{"formula": "COOH* → CO* + OH* on N/Ti-terminated TiN(100)", "xc": "RPBE//rev-vdW-DF2", "remark": "not checked against measurements", "energy change of the surface reaction, each species adsorbed on its own [eV]": -0.51}
{"formula": "O2* → 2 O* on Co/Si-terminated CoSi(100)", "xc": "rev-vdW-DF2", "remark": "not checked against measurements", "energy change of the surface reaction, each species adsorbed on its own [eV]": -3.42}
{"formula": "Si(100)-(2×1), with one Cl on each dimer atom", "case": "etch step (*Ge)(*Si)(*SiCl)SiCl → the surface without it + SiCl2(g) (SiCl2 leaving, with its neighbour's Cl; Ge in place of one of the site's Si neighbours), 1.18 nm² cell", "xc": "r2SCAN+rVV10", "remark": "not checked against measurements; for the first to leave a perfect terrace", "E_rxn to the adsorbed product state [eV]": 4.82}
{"formula": "Mo(110) whose terrace holds 0.9 Cl atoms per nm²", "case": "etch step *MoCl + *Cl → MoCl2(g) (the Mo is an adatom, and takes Cl from the terrace), 1.12 nm² slab cell", "xc": "r2SCAN+rVV10", "remark": "not checked against measurements; the initial surface has a lower form", "energy change to the adsorbed product in its lowest-energy binding mode found [eV]": -0.09}
{"formula": "surface step CH3C(CH)CHC(CH2)CH3* + O* → CH3C(CH)CHC(CH)CH3* + OH* on the (10-15) face of ruthenium", "xc": "rev-vdW-DF2", "remark": "not checked against measurements", "energy change of the surface reaction, each species adsorbed on its own [eV]": 0.03}
{"formula": "the reaction Co(C2H5)Cl* + H* → CoCl* + C2H6* on Co(0001)", "xc": "r2SCAN+rVV10//rev-vdW-DF2", "remark": "this method puts whole depositions too far uphill", "energy change of the surface reaction, each species adsorbed on its own [eV]": 0.21}
{"formula": "OH-terminated amorphous Al2O3 (7.2 OH nm⁻²)", "case": "reaction O-H* + MoCl5 → O-MoCl4* + HCl at a full inhibitor layer of acetic acid (bound by AcOH + OH* → C2H3O2* + H2O; 5.4 per nm²), less one molecule per cell,, in-plane cell area 1.11 nm²", "xc": "rev-vdW-DF2//r2SCAN+rVV10", "remark": "not checked against measurements; a surface atom is drawn up, over an unknown barrier; one patch of a glass that a learned potential made; the reference layer relaxed to a lower form; the slab has a lower form", "energy of the adsorbed products relative to the separated reactants [eV]": -0.26, "reaction energy including product desorption, relative to the separated reactants [eV]": 0.25}
{"formula": "surface reaction CH3C(CH2)O_ads → CH3CO_ads + CH2_ads over Cu(111)", "xc": "optB88-vdW//rev-vdW-DF2", "remark": "not checked against measurements", "energy change of the surface reaction, each species adsorbed on its own [eV]": 1.56}
{"formula": "OH-terminated amorphous SiO2 (4.1 OH nm⁻²)", "case": "reaction O-H* + Hf(MeCp)2Me2 → O-Hf(MeCp)2Me* + CH4 (Hf(MeCp)2Me2 = dimethylbis(methylcyclopentadienyl)hafnium) at a full inhibitor layer of acetic acid (bound by AcOH + OH* → C2H3O2* + H2O; 3.4 per nm²), in-plane cell area 1.45 nm²", "xc": "optB88-vdW//r2SCAN+rVV10", "remark": "not checked against measurements; a spectator ligand has slipped on or left its metal; one patch of a glass that a learned potential made; the slab has a lower form", "energy of the adsorbed products relative to the separated reactants [eV]": -0.17}
{"formula": "the reaction CH3CH2CH2CH* → CH3CH2CH2C* + H* on Rh(211)", "xc": "r2SCAN+rVV10//rev-vdW-DF2", "remark": "not checked against measurements; the slab's lower magnetic state isn't used", "energy change of the surface reaction, each species adsorbed on its own [eV]": -0.75}
{"formula": "the reaction Rh(CH2CHCH2)3* → Rh(CH2CHCH2)2* + CH2CHCH2* on Al/Rh-terminated RhAl(110)", "xc": "r2SCAN+rVV10//rev-vdW-DF2", "remark": "this method puts whole depositions too far uphill", "energy change of the surface reaction, each species adsorbed on its own [eV]": -2.65}
{"formula": "surface reaction CH2CN(a) → CH2(a) + CN(a) over Si-terminated IrSi(011) (axes b < a < c)", "xc": "rev-vdW-DF2", "remark": "not checked against measurements", "energy change of the surface reaction, each species adsorbed on its own [eV]": 0.51}
{"formula": "conversion of Al(N(CH3)2)Br2(ad) to Al(N(CH3)2)Br(ad) + Br(ad) on the mixed Al/Sc termination of Al3Sc(111)", "xc": "RPBE//rev-vdW-DF2", "remark": "this method puts whole depositions too far uphill", "energy change of the surface reaction, each species adsorbed on its own [eV]": -0.26}
{"formula": "hydroxylated m-HfO2(001) (7.6 bridging OH nm⁻²)", "case": "reaction O-H* + O-HfCl3* → (O)2HfCl2* + HCl (later ligand exchange; following O-H* + HfCl4 → O-HfCl3* + HCl; the grafted Hf is bonded to two O and one OH of the surface; one surface proton has also moved), in-plane supercell area 1.06 nm²", "xc": "r2SCAN+rVV10", "remark": "not checked against measurements", "ΔE_rxn (separated products, best site found) [eV]": 1.61}
{"formula": "hydrogenated amorphous silicon carbonitride (SiCN:H) with 39% H (modelled as Si36N22C28H54)", "case": "reaction Si-CH3 + H2S → Si-SH + CH4 of one molecule with one Si-CH3 bond, at one 1.87 Å bond picked for a low transition state, with the attacked Si bonded to 1 N and 3 C, and the leaving C to 3 H and 1 Si at angles of 111°, 111° and 112° to the bond", "xc": "r2SCAN+rVV10", "remark": "this method missed its lab check on reaction energies; the glass is a bond-switching model", "reaction energy (relative to the gas-phase molecule and pristine glass, by-product in the gas phase, negative if exothermic) [eV]": -0.88}
{"formula": "*Al(CH3)Cl2 → *Al(CH3)Cl + *Cl on theta-CuAl2(001) (Al-terminated)", "xc": "rev-vdW-DF2", "remark": "this method puts whole depositions too far uphill", "energy change of the surface reaction, each species adsorbed on its own [eV]": 0.10}
{"formula": "IrH(PF3)* → IrH* + PF3* on Al/Ir-terminated IrAl(110)", "xc": "r2SCAN+rVV10//rev-vdW-DF2", "remark": "this method puts whole depositions too far uphill", "energy change of the surface reaction, each species adsorbed on its own [eV]": 0.31}
{"formula": "TiI* dissociation to Ti* and I* on the Al-terminated Al3Ti(110) surface", "xc": "RPBE//rev-vdW-DF2", "remark": "this method puts whole depositions too far uphill", "energy change of the surface reaction, each species adsorbed on its own [eV]": 0.89}
{"formula": "Langmuir–Hinshelwood reaction between Al(CH3CH(CH2)CH3)2* and TiBr4* giving Al(CH3CH(CH2)CH3)2Br* and TiBr3* on an Al-terminated γ-TiAl(110) slab", "xc": "RPBE//rev-vdW-DF2", "remark": "this method puts whole depositions too far uphill; may include the slab's own magnetism", "energy change of the surface reaction, each species adsorbed on its own [eV]": 0.11}
{"formula": "Si–O bond cleavage in SiO* to form Si* and O* on Si-terminated PtSi(011) (axis convention b < a < c)", "xc": "RPBE//rev-vdW-DF2", "remark": "not checked against measurements; the surface itself rearranges", "energy change of the surface reaction, each species adsorbed on its own [eV]": 0.74}
{"formula": "elementary step HN(CH3)2* → N(CH3)2* + H* on the Si-terminated (011) surface of MnP-type RhSi (axes b < a < c)", "xc": "r2SCAN+rVV10//rev-vdW-DF2", "remark": "not checked against measurements", "energy change of the surface reaction, each species adsorbed on its own [eV]": 0.23}
{"formula": "reaction Co(CH3CH(CH3)NCHCHNC(CH3)CH3)(iPr-dad)* → Co(iPr-dad)* + CH3CH(CH3)NCHCHNC(CH3)CH3* on Al/Co-terminated CoAl(110)", "case": "iPr-dad: 1,4-diisopropyl-1,4-diazabutadiene", "xc": "optB88-vdW//rev-vdW-DF2", "remark": "this method puts whole depositions too far uphill; the program warned about an electronic state", "energy change of the surface reaction, each species adsorbed on its own [eV]": -0.24}
{"formula": "reaction of adsorbed cyclo[C(CCH)CCHCHCH] with adsorbed O to adsorbed cyclo[C(CCH)CCCHCH] and OH on Ir(211)", "xc": "r2SCAN+rVV10//rev-vdW-DF2", "remark": "not checked against measurements", "energy change of the surface reaction, each species adsorbed on its own [eV]": 0.94}
{"formula": "amorphous Si3N4 with 4.3×10¹⁴ cm⁻² NH2 and 4.3×10¹⁴ cm⁻² NH", "case": "reaction RuO4 → RuO4* (in which the surface's Si-N bond parts), in-plane cell area 1.16 nm²", "xc": "optB88-vdW//r2SCAN+rVV10", "remark": "not checked against measurements; its edge-sharing tetrahedra may be unusually reactive; its electronic state is in doubt; one patch of a glass that a learned potential made; the slab has a lower form", "reaction energy to the adsorbed products relative to the separated reactants (annealed surface) [eV]": -1.12}